Computed values

| compound | space group | system | method | remark | result | experimental value |
|---|---|---|---|---|---|---|
| FeCo₄Ga₃ | P4/mmm, no. 123 | - | DFT (PBEsol) | - | magnetic moment per atom 0.66 μB/atom | - |
| FrAgCu₂Se₂ | C2/m, no. 12 | ε_biax = +2% in the (010) plane, all other strains zero | DFT (PBEsol) | - | elastic strain energy 2.889 meV per atom; avg. in-plane stress (+ = tension) 0.706 GPa | - |
| SrTa₂O₆ | P4/mmm, no. 123 | - | PET-OMat-S (machine-learned potential) | - | κl,avg (300 K) 6.937 W m⁻¹ K⁻¹; κ_lat ⊥ c at 300 K 8.025 W m⁻¹ K⁻¹; c-axis lattice thermal conductivity at 300 K 4.760 W m⁻¹ K⁻¹; mean κ_lat of the monoisotopic crystal at T = 300 K 6.942 W m⁻¹ K⁻¹ | - |
| Ti2NP | R3m | - | DFT-LDA | - | heat of formation -1.70 eV atom⁻¹ | - |
| Cu₂AlBS₄ | I4̄, no. 82 | - | SevenNet-0 (machine-learned potential) | - | lowest optical-branch frequency at the BZ center (negative for an imaginary mode) 81.63 1/cm | - |
| Zr₂Pt₂GaSb | I4̄2d, no. 122 | under 1 GPa | PET-MAD-S 1.6 (machine-learned potential) | - | atomic volume 20.6 A^3/atom | - |
| YRhC2 | Amm2 | +1% uniaxial strain along [010] | r2SCAN+D3(BJ)-ATM+SOC | doubtful | avg. Fermi velocity vF 3.676 10⁵ m/s | - |
| AgCuSc₂Se₄ | I4̄2m, no. 121 | - | DFT (PBEsol) | - | atomic volume 24.9 A^3/atom | - |
| CaAl₂O₄ | P2₁/m, no. 11 | uniaxial strain ε = +2.4% along [100] | DFT (PBEsol) | - | lowest optical-branch frequency at the BZ center (negative for an imaginary mode) 141.0 1/cm; mean high-frequency relative permittivity 3.333; directionally averaged long-wavelength refractive index 1.826 | unstrained CaAl2O4 (P21/c): refractive index 1.643 (at 589 nm, single value) |
| Rb₂TlCO₃F | P2₁/m, no. 11 | - | SevenNet-0 (machine-learned potential) | - | atomic volume 20.3 A^3/atom | - |
| PtAg3 | Pm-3m | - | r2SCAN meta-GGA | - | a 4.051 Å; mass per unit volume 12.95 g/cm³; mean nearest-neighbor separation 2.865 Å; shortest Pt nearest-neighbour distance 2.865 Å; longest Pt bond length in the first coordination shell 2.865 Å | - |
| ZrRh₂Pd | P4/mmm, no. 123 | using the TiRh₂Pd cell parameters | DFT (PBEsol) | - | ρab (phonon-limited, 300 K) 9.042 μΩ cm; e-ph resistivity at 300 K (I ∥ c) 9.247 μΩ cm; e-ph coupling constant 0.265; electronic mean free path at T = 300 K 9.701 nm | - |
| YGe₃ | Cmcm, no. 63 | - | r2SCAN+D3(BJ)-ATM | - | mean density of states in a window of roughly ±0.2 eV centred on EF 0.289 states/eV per atom | - |
| GaAl₂N₃ | Imm2, no. 44 | under 6 GPa | PET-MAD-S 1.6 (machine-learned potential) | - | κl,avg (300 K) 125.5 W m⁻¹ K⁻¹; mean κ_lat of the monoisotopic crystal at T = 300 K 132.8 W m⁻¹ K⁻¹ | - |
| MgCu | Cmcm, no. 63 | using the MgZn cell parameters | DFT (PBEsol) | - | mean nearest-neighbor separation 2.641 Å; average nearest-neighbor distance at the 11-coordinate Cu site 2.826 Å | - |
| Ti₃Ru₃GeSi₂ | P6̄2m, no. 189 | - | MS2 | - | mean density of states in a window of roughly ±0.2 eV centred on EF 0.542 states/eV per atom | - |
| NbCdGa₂ | P4/mmm, no. 123 | - | HSE06 hybrid DFT | - | bulk modulus B0 119 GPa | - |
| Rb₂SnCl₆ | P3̄m1, no. 164 | - | DFT (PBEsol) | doubtful | hole effective mass (harmonic mean over directions) 1.646 m0 | - |
| SnSi₅ | I4̄m2, no. 119 | - | DFT (PBEsol) | without LO-TO splitting | highest Γ-point phonon frequency 476 1/cm | - |
| Na₃Sr₃AsSb₂ | P6̄2m, no. 189 | under 3 GPa | r2SCAN+SOC | - | calculated direct gap Eg,dir 1.426 eV | - |
| Ti₂CuB₂ | P4/mbm, no. 127 | - | DFT (PBEsol) | without LO-TO splitting | highest Γ-point phonon frequency 777 1/cm | - |
| InAlWO₆ | P3̄1c, no. 163 | +1% (0001) biaxial strain | LC-ωPBE | doubtful: the run may have ended in a false, metastable or unconverged electronic or spin state | calculated direct gap Eg,dir 10.23 eV | - |
| MgZrPdZn | F4̄3m, no. 216 | - | DFT (PBEsol) | - | room-temperature resistivity 32.9 μΩ cm | - |
| stannite Cu2HgSiTe4 | I-42m | +3% biaxial strain in the (110) plane | r2SCAN meta-GGA | without LO-TO splitting | highest Γ-point phonon frequency 333 1/cm | - |